At the HSE06 level, Ti2Rh in I4/mmm (-1% uniaxial strain parallel to [001]) shows a density of states within about 0.2 eV of the Fermi energy of 0.318 states/eV per atom, an average band velocity magnitude at E_F of 5.467 10⁵ m/s, an E_strain of 0.900 meV/atom and a σ_uniaxial (tensile > 0) of -1.963 GPa.
At the PBEsol level, CoInSn4 in P4/mmm shows a density of states within about 0.2 eV of the Fermi energy of 0.638 states/eV per atom, an elastic stiffness coefficient c11 of 72.26 GPa, an elastic stiffness coefficient c12 of 71.61 GPa, an elastic stiffness coefficient c13 of 50.76 GPa, an elastic stiffness coefficient c33 of 67.02 GPa and an elastic stiffness coefficient c44 of -14.68 GPa.
At the HSE06 level, MoFe3Si2 in P4/mmm (+1.6% uniaxial strain along [001], other dimensions held) shows a density of states within about 0.2 eV of the Fermi energy of 0.271 states/eV per atom, an E_strain of 4.531 meV/atom and a σ_uniaxial (tensile > 0) of 8.147 GPa.
At the HSEsol level, Ir2Si in Fm-3m shows a density of states within about 0.2 eV of the Fermi energy of 0.608 states/eV per atom and an average band velocity magnitude at E_F of 8.232 10⁵ m/s.
At the vdW-DF3-opt1 level, SrTiPt2Ga in I-4m2 shows a density of states within about 0.2 eV of the Fermi energy of 1.012 states/eV per atom.
At the r2SCAN level, CaLaPdAu in Amm2 shows a density of states within about 0.2 eV of the Fermi energy of 0.640 states/eV per atom, an average band velocity magnitude at E_F of 4.439 10⁵ m/s, a Drude ħω_p (rms average over x, y and z) of 3.973 eV and a direction-averaged resistivity scaling figure of merit (ρ_0λ) of 16.23 10⁻¹⁶ Ω m².
According to HSE06, SrPtGa3 in I4mm (under 5 GPa) has a density of states within about 0.2 eV of the Fermi energy of 0.312 states/eV per atom.
At the r2SCAN level, V2MoCr in F-43m ((001) plane strained biaxially by +3%) shows a density of states within about 0.2 eV of the Fermi energy of 0.907 states/eV per atom, an average band velocity magnitude at E_F of 4.682 10⁵ m/s, an E_strain of 27.64 meV/atom and an average in-plane stress (tensile positive) of 11.00 GPa.
According to r2SCAN, Hf4RhCu in P4/mmm has a density of states within about 0.2 eV of the Fermi energy of 0.559 states/eV per atom, a Drude ħω_p (rms average over x, y and z) of 3.816 eV, a ħω_p,ab of 4.255 eV, a c-axis Drude plasma frequency of 2.734 eV, a direction-averaged resistivity scaling figure of merit (ρ_0λ) of 15.36 10⁻¹⁶ Ω m² and a basal-plane ρλ of 12.45 10⁻¹⁶ Ω m².
Experiment gives Zn (P63/mmc) a plasma energy of 10 eV. At the optB88-vdW level, Zn in C2/m shows a density of states within about 0.2 eV of the Fermi energy of 0.198 states/eV per atom, an average band velocity magnitude at E_F of 12.82 10⁵ m/s, a Drude ħω_p (rms average over x, y and z) of 8.707 eV and a direction-averaged resistivity scaling figure of merit (ρ_0λ) of 9.818 10⁻¹⁶ Ω m².
According to HISS, LaNi3Cu2 in P6/mmm (+2.4% biaxial strain in (0001), no Poisson relaxation) has a density of states within about 0.2 eV of the Fermi energy of 0.292 states/eV per atom, an E_strain of 14.22 meV/atom and an average in-plane stress (tensile positive) of 6.154 GPa.
According to HISS, HfZrCN in I41md has a density of states within about 0.2 eV of the Fermi energy of 0.168 states/eV per atom.
According to HSE06, MgAuIn in F-43m has a density of states within about 0.2 eV of the Fermi energy of 0.324 states/eV per atom and an average band velocity magnitude at E_F of 13.10 10⁵ m/s.
According to PBEsol, Li3Tl in Fm-3m (+0.5% biaxial strain in the (111) plane) has a density of states within about 0.2 eV of the Fermi energy of 0.385 states/eV per atom, an average band velocity magnitude at E_F of 8.553 10⁵ m/s, an E_strain of 0.184 meV/atom and an average in-plane stress (tensile positive) of 0.315 GPa.
At the PBEsol level, Cu2NiSiS4 in I-42m (remark: not the ground state) shows a density of states within about 0.2 eV of the Fermi energy of 0.694 states/eV per atom, a spin polarisation near the Fermi level of -4.20 %, a G_H of 30.17 GPa, an E_VRH of 81.87 GPa, an elastic stiffness coefficient c11 of 118.1 GPa and an elastic stiffness coefficient c12 of 84.59 GPa.
At the LDA level, Nb2Pb in I4/mmm shows a density of states within about 0.2 eV of the Fermi energy of 0.487 states/eV per atom and an average band velocity magnitude at E_F of 4.563 10⁵ m/s.